reaction MoCp2* → Mo(Cp)* + (Cp)* on Mo/N-terminated β-Mo2N(001) by optB88-vdW//rev-vdW-DF2 (remark: the same calculation in rev-vdW-DF2 missed its lab check) => activation barrier relative to the adsorbed reactant 0.50 eV
amorphous Al2O3 between W(110) electrodes, Al atom (bonded to 4 O at 1.76 to 1.79 Å; 5.3 Å into the amorphous Al2O3 from the electrode's outer plane) in a stack by r2SCAN ΔSCF (remark: atoms' shifts narrowly missed their lab check; one small model of the interface; the stack has a lower, rebuilt form; the shift's zero is unsure by a few tenths of an eV; the frozen core made Al's shifts 12% off in test molecules) => Al 2p binding energy shift relative to the average in amorphous Al2O3 at 3 to 5.5 Å from the metal -0.03 eV
B-O bond-breaking reaction in wet etching of borosilicate glass (modeled as a B(OH)2-OSi(OH)3 cluster) by aqueous H2SO4, 1 M pre-complexed etchant, +3 explicit H2O, associative route by ωB97M-V/SMD//B3LYP-D4 (remark: this method missed its lab check) => ΔEel(separated reactants → reactant complex) -53.6 kJ/mol, Eel(TS1) − Eel(separated reactants) for B–O bond formation with 2 H transfers -13.1 kJ/mol, electronic energy of INT1 (adduct) relative to the isolated reactants -40.5 kJ/mol, ΔE_elec of transition state TS2 (2-fold H transfer) vs. separated reactants -13.7 kJ/mol, Eel(INT2, adduct) − Eel(separated reactants) -13.2 kJ/mol, relative electronic energy of TS3 (B-O scission, separated reactants set to zero) -13.9 kJ/mol
transfer of the cyclo-C(CHCH3)CHCHCHCH ligand from the Ru adatom of Ru(cyclo-C(CHCH3)CHCHCHCH)* to the Ru(10-11) surface by rev-vdW-DF2 (remark: this method puts whole depositions too far uphill) => ΔE of reaction with adsorbates at infinite separation -0.27 eV
polar orthorhombic HfO2 (space group 29) with a cation-site Ti fraction of 12.5%, ε_biax = -2%, (111) film, one Hf28Ti4O64 SQS, monodomain, axes: 1 long, 3 along P (P = 0 in fluorite) by r2SCAN+rVV10 (remark: not checked against measurements) => stiffness matrix element C11 444 GPa, stiffness matrix element C22 427 GPa, stiffness matrix element C33 404 GPa, stiffness matrix element C23 141 GPa, stiffness matrix element C13 132 GPa, stiffness matrix element C12 179 GPa
amorphous InGaZnO4 quenched at 3 K/ps, O atom (bonded to 1 In, 2 Ga and 1 Zn; 3.37 Å from the defect) at an O vacancy holding one H (charge -1; as H on metal; the missing O was bonded to 2 In and 1 Zn; nearest metals Zn at 1.4 Å, Ga at 1.5 Å, In at 2.4 Å, Zn at 2.9 Å and Zn at 3.5 Å) by HSE06 on r2SCAN geometries (remark: such values missed their lab check; a learned potential made the glass; metals trap two of the electrons, and in HSE06 such forms are almost never as stable as charge +1) => ¹⁷O quadrupole coupling constant (C_Q) -2.28 MHz
interstitial H in amorphous In-Zn oxide (In:Zn = 2:1), charge +1, as a hydroxyl whose O is bonded to Zn at 2.13 Å, In at 2.17 Å, In at 2.27 Å, with the next O 1.97 Å from H by r2SCAN (remark: a learned potential made the glass; this method's wavenumbers just missed their lab check) => harmonic O–H stretch wavenumber 3501 cm^-1, O–H bond length 0.978 Å, net atomic charge of H from Bader analysis 0.60 e
exchange equilibrium [SnF(OH)5]^2- + HF <=> [SnF2(OH)4]^2- + H2O in aqueous medium by DLPNO-CCSD(T)/CBS//B3LYP-D4 plus ωB97M-V/SMD solvation with no outer waters (remark: not checked against measurements, and ωB97M-V/SMD's mean absolute error on binding constants is 8.1 log units) => log Keq at 25 °C 10.2
gas-phase dissociative electron attachment e⁻ + Nb(NtBu)(OH) → Nb(NtBu)⁻ + OH by r2SCAN-D4//ωB97X-D3(BJ) (remark: not checked against measurements; a ground state's spin is unsure) => thermodynamic threshold (T = 0 K) 4.04 eV
In-doped wurtzite AlN with In on 8.33% of cation sites, (0001) film, -2% biaxial strain, Al44In4N48 SQS cell, homogeneous polarization switching via the h-BN-like structure by HSE06 on r2SCAN+rVV10 geometries => calculated band gap Eg (at the transition state) 4.36 eV
gas-phase reaction ZnHI → ZnH + I by a collision-limit estimate on PBE0-D3(BJ) (remark: not checked against measurements) => upper bound on log10(k∞/s⁻¹) at 200 °C -20.2, upper bound on log10(k∞/s⁻¹) at 300 °C -13.9, upper bound on log10(k∞/s⁻¹) at 400 °C -9.5
β-Si3N4(0001) with 6.0 F and 6.0 NH per nm², ligand transfer F* + Al(CH3)3 → CH3* + AlF(CH3)2, which hands CH3 to a top Si atom (originally bonded to 3 N and 1 F), 1.50 nm² cell by r2SCAN+rVV10 => bond length of the newly formed C–Si bond in the product state 1.86 Å
freestanding (101)-oriented HfO2 thin film 8 cation layers thick, cut from the ferroelectric orthorhombic Pca2_1 phase, bulk polarization along c, 1×2 supercell, OH⁻ on the positive termination and H⁺ on the negative one, each at a coverage of 1 per 73 Å² cell by r2SCAN+rVV10 (remark: not checked against measurements) => Δd_7,8/d_bulk (cation layers counted from the positive-polarization face) -11.3 %
gaseous InH3(AsH3), name: (arsine)trihydridoindium by ωB97M-V//ωB97X-D3(BJ) => H 1s character of the vertically ionized orbital 67 %, In 5p character of the vertically ionized orbital 28 %, RMS radius of the orbital vacated by vertical ionization 1.8 Å
Re2SbO6 (space group C2/c), r2SCAN structure, axes b < c < a by HSE06 + Boltzmann transport with a constant mean free path (remark: the same calculation in r2SCAN missed its lab check; so anisotropic that a polycrystal's value can lie far from the mean; numerically unsure, as it hardly conducts in one direction) => orientationally averaged weak-field ordinary Hall coefficient at 295 K -5.20 ×10⁻¹⁰ m³/C
(0001) surface of AlN with 3/4 of the first-layer aluminum atoms bonded to NH2 and 1/4 to NH3, etch step *Al + *NH2 + HI(g) → *Al-I + NH3(g) (HI turning NH2 into NH3), periodic slab with a lateral area of 1.00 nm² by r2SCAN+rVV10 (remark: one edge is a state of the slab's back; other bonds change too; the polar slab has an unscreened field) => slab HOMO energy vs. vacuum after reaction, with any gas-phase product removed -4.92 eV, vacuum-aligned lowest unoccupied level of the product slab, free of gaseous products -3.11 eV